Calculated properties

Crystal; Method; Remark; Result
vertical GeS/GaSe heterostructure of monolayers; r²SCAN+rVV10; -; "binding energy 15.3 meV/Å²; spacing 3.39 Å; interface dipole 0.0931 eV"
CuAl2(101) [I4/mcm] grown on AlGaAs2(100) [P-4m2] [zincblende (110)]; r²SCAN+rVV10; -; "shortest distance across 2.41 Å; interface dipole 0.182 eV"
Fm-3m Au(100) on Fm-3m Rb2Te(110), fit 3; r²SCAN+rVV10 with HSE06 band edges; this method failed a lab check: a barrier's change between two metals on one substrate; "electron barrier 0.940 eV; hole barrier 1.58 eV"
CuSe2(010) [Pnnm] grown on Cu2ZnGeSe4(103) [I-42m]; r²SCAN+rVV10; -; "shortest distance across 2.34 Å; interface dipole 0.224 eV"